DFT results

| Compound | Symmetry | System | Functional | Remark | Workfunction [eV] |
|---|---|---|---|---|---|
| (110)-oriented TaSe₄ surface | P4/mcc | 8.3 Å thick film | GAM | - | 3.86 |
| MgLa₂P₂ | - | (100) film, ca. 12 Å thick, in the ordered crystal's own setting, outermost La sites occupied by Y | DFT-LDA | - | 3.17 |
| ScHf2NiCu2Al3 | Amm2 | (010) surface, 16.7 Å film | DFT (PBEsol) | - | 3.68 |
| YFe2Ge2 | I4/mmm | (100) surface, 7.9 Å film | HSE06 hybrid DFT | doubtful | 4.23 |
| (112̄0)-oriented TiTaW surface | P3m1 | 6.8 Å thick film | HSE06 hybrid DFT | - | 4.79 |
| (100)-oriented Sc₅GeTe₅ surface | C2/m | 6.0 Å thick film | DFT-LDA | - | 4.27 |
| (112̄0)-oriented Ti₄AlGeN₂ surface | P6̄m2 | 6.0 Å thick film | r2SCAN meta-GGA | - | 3.56 |
| Sc₃Ru₂NiSn₃ | - | (10-10) film, around 13 Å in thickness, indices relative to the ordered structure's axes | DFT (PBEsol) | - | 3.98 |
| (110)-oriented AgIn₅ surface | P4/mmm | 6.9 Å thick film | rMS-RPBEl | - | 3.91 |
| LaCoPdSb2 | P4/nmm | (110) surface, 6.8 Å film | HSE12s | - | 4.26 |
| (110)-oriented MgVRu₂ surface | P4/mmm | 6.3 Å thick film | optB88-vdW | - | 4.28 |
| (110)-oriented PdAgZnIn surface | F4̄3m | 9.0 Å thick film | GAM | - | 4.33 |
| (010)-oriented PdZn₅ surface | Amm2 | 8.4 Å thick film | HSE06 hybrid DFT | - | 4.33 |
| (001)-oriented CrCo₂ surface | Cmcm | 9.8 Å thick film | r2SCAN meta-GGA | doubtful | 4.60 |
| HfNb2Mo | P4/mmm | (110) surface, 6.8 Å film | HSE06 hybrid DFT | - | 4.59 |
| (101̄0)-oriented Li₂NbF₆ surface | P3̄1m | 4.3 Å thick film | HSE06 hybrid DFT | doubtful: a missing or small moment may come from starting with too little spin, or none | 3.03 |
| (010)-oriented Y₂ZnSn surface | P2₁/m | 8.4 Å thick film | DFT (PBEsol) | - | 3.35 |
| (100)-oriented Sc₅HfN₄ surface | C2/m | 13.4 Å thick film | r2SCAN meta-GGA | - | 2.55 |
| (010)-oriented Ba₃Cu₂O₅ surface | Immm | 8.1 Å thick film | WC | - | 2.96 |
| NbW₃S₈ | Pm | sheet, 2-layer slab | v2-sregTM | - | 5.87 |
| MgNiSi | P4/nmm | (100) surface, 5.8 Å film | HSE06 hybrid DFT | - | 4.38 |
| (001)-oriented Ti₂MoGe₆ surface | C222 | 6.7 Å thick film | DFT-LDA | - | 4.16 |
| (100)-oriented SrCo₂N₂ surface | I4/mcm | 6.0 Å thick film | DFT (PBEsol) | - | 3.26 |
| RuB2 | Pmmn | (110) surface, 7.3 Å film | BLYP | - | 4.83 |
| NbCoP | Pnma | (010) surface, 7.1 Å film | r2SCAN meta-GGA | - | 4.37 |
| (101̄0)-oriented Ta₅Mo surface | P3̄m1 | 4.0 Å thick film | r2SCAN meta-GGA | - | 4.11 |
| (001)-oriented NbRuP surface | Pnma | 10.7 Å thick film | HSEsol | - | 3.98 |
| (110)-oriented La₄AgAl surface | P4/mmm | 10.9 Å thick film | DFT-LDA | - | 3.34 |
| (100)-oriented SrScSb surface | P4/nmm | 11.3 Å thick film | WC | - | 2.36 |
| (100)-oriented Sr₂Ag₂Ga surface | C2/c | 5.0 Å thick film | HISS | - | 2.46 |
| NbV₆Mo₂ | - | (001) film, ca. 9 Å thick, in the ordered crystal's own setting, outermost V sites occupied by Cr | DFT (PBEsol) | - | 4.04 |
| (001)-oriented ZrInSn surface | Cmcm | 4.2 Å thick film | HSEsol | - | 4.15 |